Formula, Case, Theory, "Al-Cl distance (new bond, second product) [Å]", Mayer bond order (MBO) of the newly formed Al–Cl bond in the second product, Al Hirshfeld charge (product 2) [e]
gas-phase ligand exchange Ni(tmeda)Cl2 + Al(CH3)3 → Ni(tmeda)(CH3)Cl + Al(CH3)2Cl, tmeda: tetramethylethylenediamine, ωB97X-D3(BJ), 2.11, 1.14, 0.58